strontium tin selenide (Sr5SnSe6) (C2/m), (0 1 0) surface, 13.1 Å film / LDA / IP 3.44 eV
strontium tin selenide (SrSn2Se3), (010)-oriented film, about 11 Å thick (on the ordered crystal's own axes), with Te for the outermost Se / mTASK / IP 4.40 eV